With r²SCAN+rVV10, we obtain for the band of the antisymmetric C-H stretch of CH3 bonded to Si (6 modes per cell) at the reacting site after the step S-H* + SiMe3(NMe2) → S-SiMe3* + HNMe2 on Ge(100)-(2×1) surface made up of H–Ge–Ge–SH dimers with all SH groups on one side of the row (cell area 1.3 nm²) (remark: not checked against measurements; the product may have lower forms) an infrared intensity per cell for polarization perpendicular to the surface of 15 km/mol. Calculations on CH₂CCH₂ surface species on a NiAl(100) slab with aluminum termination with rev-vdW-DF2 yield an adsorption-induced change in zero-point energy of 0.05 eV, a net Bader charge of the adsorbate of -1.58 e, an adsorbate-induced work function change, one adsorbate per 1.0 nm² of -0.17 eV and a highest harmonic vibrational frequency of the adsorbate of 3002 cm^-1. With r²SCAN+rVV10, we obtain for an unsaturated bond on a Ga atom bonded to three N atoms, close to the interface of HfO₂ on GaN(0001) (0.7 Å into the GaN from interface 1, the Ga face, (0001), of GaN against HfO2, total charge 0, reaction: Ga-H + H2O → Ga-OH + H2) (remark: one path at one site in one model; not checked against measurements) an E_rel of the initial state (ref. charge-neutral passivated site alone and free H₂O) of -0.53 eV, a relative energy of the transition structure (zero: neutral passivated defect alone + gaseous H₂O) of 0.75 eV and a product-state energy referenced to the isolated neutral passivated defect and gaseous H₂O of -0.51 eV. With r²SCAN+rVV10 with HSE06 band edges, we obtain for Cu at the Pb position in rocksalt PbSe (Fm3̄m) (dopant-favourable growth limit, (Δμ_Cu, Δμ_Pb) = (-0.16, -1.11) eV with respect to the elements) (remark: not checked against measurements) an E_form at the VBM (q = +1) of 1.55 eV, an E_form at the VBM (q = -1) of 0.87 eV and a defect formation enthalpy with the Fermi energy at midgap of 0.51 eV. Calculations on an antiparallel bilayer of CdI2-type ZnBr2 on GaSe in AbbA CbA stacking (registry given bottom first, anions in caps, strained to a shared lattice constant a) with rev-vdW-DF2 (remark: not checked against measurements) yield a VBM energy with the top-side vacuum level set to zero of -5.889 eV and a conduction band minimum relative to the top vacuum level of -4.084 eV. Calculations on a free-standing Hf₀.₅Zr₀.₅O₂ slab (parent phase: polar orthorhombic Pca21, orientation: (001), cation layers: 6) (c as polar axis, alternating Hf and Zr planes, 1×2 cell, positive face terminated by 2 OH⁻ and negative face by 2 H⁺, 2 Lu for Hf with 1 O vacancy per cell of 53 Å², dopants in the outermost cation layer on the negative side) with PBEsol on r²SCAN+rVV10 geometries (remark: not checked against measurements; sensitive to the arrangement of H) yield a Δ[E_vac(+P face) − E_vac(−P face)] on doping of 0.04 eV. With r²SCAN on HSE06 geometries, we obtain for S at the O position complexed with the Cu interstitial in alpha-quartz SiO₂ (P3₂21) (charge 0, spin 1/2, about C1 symmetry, nucleus: Si with 3 O at 1.63 to 1.66 Å, 1 Cu at 2.26 Å and 1 S at 2.42 Å, 2.26 Å from the atom with the most spin) (remark: this charge is never the stable one) a spin-up minus spin-down electron count in the atom's Voronoi cell of 0.178 electrons. With DFT (PBEsol), we obtain for the band of the O-H stretch of hydrogen-bonded OH bonded to two Al (the higher in wavenumber of 2 such; one mode per cell) at the reacting site before the step O-H* + O-Hf(OH)3* → (O)2Hf(OH)2* + H2O (earlier: HfCl4 binds at O-H and loses Cl as HCl, then H2O replaces the grafted group's Cl with OH, releasing HCl (three times)) on hydroxyl-covered (0001) face of alpha-Al₂O₃ with 15.3 bridged OH groups/nm² (cell area 1.4 nm²) (remark: not checked against measurements; rough, from few k-points) an infrared band strength per cell, summed over the two in-plane axes of 180 km/mol. Calculations on O-deficient site (V_O) with 2 H added, close to the monoclinic HfO₂(001)/a-SiO₂ interface (0.2 Å from interface 1 in m-HfO₂) with TASK (remark: one site in one model; one charge is only metastable; the passivant doesn't stay bonded at the defect; a nearby site is lower; a lower state of another sort isn't counted; includes a wider rearrangement of the stack; the same calculation in HSE06 missed its lab check) yield a height of the +3/+2 charge-state transition level above the valence band maximum of monoclinic HfO₂ of -0.48 eV. Calculations on a Si dangling bond (backed by three C) near the interface of nitrided SiO2 on the polar faces of 4H-SiC (0.7 Å into the 4H-SiC from interface 1, the Si face, (0001), of 4H-SiC against nitrided SiO2, total charge 0, reaction: Si• + H2S → Si-SH + H) with r²SCAN+rVV10 (remark: one path at one site in one model; the bonds that change differ from those named; a doubtful saddle; no saddle lies above both ends; not checked against measurements) yield an apparent activation energy relative to the separated neutral dangling bond and gas-phase H₂S of 0.41 eV. With DD-PBE0 on HSE06 geometries, we obtain for Cd at the Ga position complexed with Mg at the Ga position in wurtzite GaN (P6₃mc) (charge 0, spin 1, about Cs symmetry, nucleus: Ga with 4 N at 1.92 to 1.94 Å, 1.92 Å from the atom with the most spin, mean of 2 alike) (remark: the isotropic part lacks core polarization) an A_iso(⁶⁹Ga) of -48.4 MHz and a ⁶⁹Ga anisotropic hyperfine parameter b (A∥ = a + 2b) of -0.67 MHz. Calculations on La at the Hf position complexed with Sn at the Hf position in m-HfO₂ (charge 0, spin 1/2, about C1 symmetry, nucleus: Sn with 6 O at 2.00 to 2.13 Å, part of the defect, 2.79 Å from the atom with the most spin) with PBEsol on HSE06 geometries yield a spin-up minus spin-down electron count in the atom's Voronoi cell of -0.003 electrons. With HSE06 hybrid DFT, we obtain for the Mn interstitial in WO₃ (P2₁/c) (remark: a lower state may be missing; a less sure level; may be too deep; less sure for a partly filled d or f shell; the host's gap is unsure; this method missed its lab check) a (1+/2+) level relative to the valence band maximum of 3.13 eV and a (1+/2+) level's depth below the conduction band minimum of 0.03 eV. With RPBE on rescaled r²SCAN geometries, we obtain for a free-standing 1.13 nm thick (112) film of NbAs (I41md) (10 atomic layers, unlike faces with the top one Nb-terminated, with 3.2 H atoms/nm² adsorbed in an ordered layer on the top face, 300 K, current along [1-10]) (remark: not checked against measurements; functionals differ widely on its moments; a lower magnetic state may have been missed) a ballistic-limit G/W of 2.14 G₀/nm, an area-specific ballistic conductance G_bal/A of 0.145 ×10¹⁵ S/m², a ballistic conductance per unit area normalised by its bulk value of 2.41, a σ/σ_bulk (same constant τ) of 0.612, a ratio of majority-spin to total ballistic conductance of 57 % and a fraction of the adsorbate-free film's ballistic conductance along the same lattice direction of 1.10. Calculations on V_O+F near the SiO₂-on-Si(001) interface (model 3) (1.8 Å into the a-SiO₂ from interface 1) with r2SCAN meta-GGA (remark: one site in one model; its depth differs with its charge; not checked against measurements) yield a binding energy of F relative to an interstitial F 5.2 Å into the amorphous SiO₂, EF at the conduction-band minimum of Si (positive = bound) of 0.87 eV. Calculations on a Si vacancy near the interface of HfSiO4 on Si(001) (3.1 Å into the Si from interface 1, the upper (001) face of Si against HfSiO4, at a site bonded to 4 Si) with TASK (remark: one site in one model; shallow levels aren't counted; includes a wider rearrangement of the stack; the defect moves or rebonds away from this site) yield a charge state of lowest formation energy over the whole Si band gap of 0.00 e. With HSE06 on r²SCAN geometries, we obtain for an O atom (of a hydroxyl; neighbours Ga at 1.96 Å (which has 5 O), In at 2.17 Å (4 O); H at 0.978 Å; 0.98 Å from the defect) at interstitial H (charge -1; as a hydroxyl; nearest metals Ga at 2.4 Å, In at 2.8 Å, Ga at 2.9 Å, Ga at 3.1 Å and Ga at 3.4 Å) in amorphous In-Ga oxide (In:Ga = 1:2) (remark: such values missed their lab check; a learned potential made the glass; metals trap two of the electrons, and in HSE06 such forms are almost never as stable as charge +1; the sign means little, as η is near 1) a ¹⁷O NMR quadrupolar coupling parameter C_Q of 6.18 MHz and a η (EFG) of 0.93. With TASK, we obtain for Lu2Au2In (P4/mbm) (remark: not checked against measurements; the lattice has imaginary phonons at 295 K in one or more functionals) a product of bulk resistivity and electron mean free path for current along a, with constant mean free path of 24.2 ×10⁻¹⁶ Ω m², a ρ₀λ product along c (constant mean free path approximation) of 8.73 ×10⁻¹⁶ Ω m² and a directionally averaged resistivity–mean free path product, constant-λ approximation of 15.2 ×10⁻¹⁶ Ω m². Calculations on the dissociation step cyclo[C(CH₂CH₃)(SiH)CHCHCHCH]_ads → CpEt_ads + SiH_ads on the CoSi₂(110) slab with Co and Si in its terminating layer with r²SCAN+rVV10//rev-vdW-DF2 (remark: not checked against measurements) yield a ΔE_rxn (species adsorbed separately) of -0.74 eV. With r²SCAN+rVV10//rev-vdW-DF2, we obtain for Ni(dmap)2 adsorbed on Ni/Si-terminated NiSi(111) (dmap: 1-dimethylamino-2-propoxide) (remark: the same calculation in rev-vdW-DF2 missed its lab check on binding energies; some starts fell apart, so it may be short-lived) a Gibbs free energy change on adsorption (harmonic) at 200 °C and 10 Pa of -3.72 eV, a Gibbs free energy change on adsorption (harmonic) at 300 °C and 10 Pa of -3.44 eV and a Gibbs free energy change on adsorption (harmonic) at 400 °C and 10 Pa of -3.17 eV. With ωB97M-V//ωB97X-D3(BJ), we obtain for the gas-phase protolysis YCp3 + HI → YCp2I + CpH (remark: this method missed its lab check on activation energies) an activation enthalpy at 298 K relative to the separated reactants on the singlet surface of 2.4 kJ/mol. With r2SCAN meta-GGA, we obtain for an O atom (bonded to 3 Ga; 3.92 Å from the defect) at interstitial H (charge +1; as a hydroxyl; nearest metals Ga at 2.3 Å, Ga at 2.3 Å, Ga at 2.5 Å, Ga at 3.3 Å and Ga at 3.3 Å) in Ga-Zn-O in the amorphous phase (Ga:Zn at. ratio 5:1) (remark: not checked against measurements; a learned potential made the glass; without the cell's charged background, about 0.2 eV higher per unit of positive charge; with the core hole its sign may differ) an initial-state O 1s core-level binding energy shift relative to the O average in the defect-free film of 0.25 eV and an O 1s binding energy shift without final-state effects, relative to the same atom in the absence of the defect of 0.13 eV. Calculations on Hf at the Zr position complexed with N at the O position in baddeleyite (ZrO₂) (charge -1, on the O site with 4 Zr at 2.15 to 2.27 Å, atom: O with 2 Zr at 2.05 to 2.14 Å and 1 Hf at 2.11 Å, 2.1 Å from the defect) with r²SCAN ΔSCF (remark: such values missed their lab check) yield an O 1s BE shift referenced to the same crystallographic site in the pristine host of -0.29 eV, an O 1s core-level binding energy shift relative to the average over O sites in the perfect crystal of -0.52 eV, an O 1s BE shift due to initial-state effects, relative to the same lattice site in the pristine bulk of -0.31 eV and a final-state contribution to the O 1s core-level shift relative to the same site in the perfect crystal of 0.02 eV. With LAK on r²SCAN geometries, we obtain for an O atom (bonded to 2 In and 1 Ga; 3.43 Å from the defect) at an O vacancy holding one H (charge -1; as H on metal; the missing O was bonded to 1 In and 3 Zn; nearest metals Zn at 1.7 Å, Zn at 1.9 Å, In at 2.0 Å, Zn at 2.1 Å and Zn at 3.3 Å) in amorphous In-Ga-Zn oxide (In:Ga:Zn = 3:1:2) (remark: such values missed their lab check; a learned potential made the glass; it may ionize in a larger cell; metals trap two of the electrons, and in HSE06 such forms are almost never as stable as charge +1) a ¹⁷O NMR quadrupolar coupling parameter C_Q of 4.15 MHz. With a collision-limit estimate on PBE0-D3(BJ), we obtain for the gas-phase reaction NbCl5(PH3) → NbCl5 + PH3 (remark: not checked against measurements) an upper bound on log10(k∞/s⁻¹) at 200 °C of 10.5, an upper bound on log10(k∞/s⁻¹) at 300 °C of 11.6 and an upper bound on log10(k∞/s⁻¹) at 400 °C of 12.4. Calculations on an O atom (bonded to 3 In; 2.99 Å from the defect) at an O vacancy (charge 0; the missing O was bonded to 2 In and 1 Ga; nearest metals In at 1.6 Å, Ga at 1.6 Å, In at 2.3 Å, In at 3.2 Å and Ga at 3.5 Å) in amorphous In-Ga oxide (In:Ga = 3:1) with r2SCAN meta-GGA (remark: such values missed their lab check; a learned potential made the glass) yield a ¹⁷O NMR quadrupolar coupling parameter C_Q of 5.07 MHz and a η (EFG) of 0.06. Calculations on the reaction COOH* → CO2* + H* on Ru(10-15) precovered with 8.9 CO per nm² (1.35 nm² cell) with RPBE//rev-vdW-DF2 (remark: the layer rearranges into a higher form than its reference, and a lower one may exist; the search may have missed a lower arrangement of the layer) yield an energy barrier for the surface reaction from the adsorbed initial state of 1.61 eV, a reverse barrier referenced to the products adsorbed separately of 1.42 eV and a change in transition-state energy from the clean surface, with both energies relative to the gas of 1.71 eV. With r²SCAN+rVV10, we obtain for a surface O atom (bonded to Ga and In, and to Sn of the adsorbate; 0.4 Å below the adsorbate-free surface's top heavy atom) beside the adsorbed product of the step O-Sn(iPr)(NMe2)2* + H2O → O-Sn(iPr)(NMe2)(OH)* + HNMe2 (earlier: Sn(iPr)(NMe2)3 binds at O-H and loses NMe2 as HNMe2) on amorphous InGaZnO₄ bearing 6.9 OH groups per square nanometer (adsorption density 0.86 nm⁻²) (remark: one small patch, and a learned potential made the glass; the surface is metastable, as it has a lower form; the product may have lower forms) an O–Ga bond length of 1.94 Å, an O–In bond length of 2.06 Å and an O–Sn bond length to the adsorbate of 2.09 Å. With r²SCAN+rVV10 with spin–orbit coupling, we obtain for the Al_Mo-V_S defect pair in a free-standing 2H-MoS₂ monolayer (remark: such values missed their lab check) a (0/1+) level relative to the valence band maximum of -0.01 eV, a donor ionization energy (0/1+) of 1.74 eV, a (+1/0) charge transition level relative to the vacuum level of -6.14 eV, an acceptor ionization energy (1−/0) of 0.93 eV, a (1−/0) level's depth below the conduction band minimum of 0.80 eV and a (0/-1) charge transition level relative to the vacuum level of -5.20 eV. With HSE06 hybrid DFT, we obtain for Si at the Al position complexed with Y at the Al position in wurtzite AlN (P6₃mc) (ground-state structure at each charge state q) (remark: a charge isn't stable at this strain; not checked against measurements) a formation enthalpy change of the defect in charge state 0 with +2% equibiaxial strain in the (001) plane of -465 meV. With r2SCAN meta-GGA, we obtain for ZnO (P6₃mc) (wurtzite, [0001] tension at a fixed hydrostatic pressure of 8 GPa, other stress components relaxed, stress and strain relative to the hydrostatic state) a volumetric strain at a tensile strain of 15% of 3.9 %, a volumetric strain at a tensile strain of 17.5% of 5.0 %, a volumetric strain at a tensile strain of 20% of 6.6 %, a volumetric strain at a tensile strain of 22.5% of 9.0 %, a volumetric strain at a tensile strain of 23.8% of 10.8 % and a volumetric strain at a tensile strain of 25% of 15.6 %. Calculations on the reaction Cu(dmap)2(g) + 3 AlH(CH3)2(g) → CuAl(s) + 2 Al(CH3)3(g) + 2 Hdmap(g) + 1/2 H2(g) (Hdmap: 1-dimethylamino-2-propanol, dmap: 1-dimethylamino-2-propoxide) with ωB97M(2) with measured sublimation enthalpies and rev-vdW-DF2's formation energy of the solid (remark: the same calculation in ωB97M-V missed its lab check) yield an enthalpy of reaction at 298 K of -2.85 eV.